[HLE17] B2PSb (Pmc21): calculated energy gap = 0.87 eV
[HSE] AlN2Nb3 (P63/mmc): calculated energy gap = 0.00 eV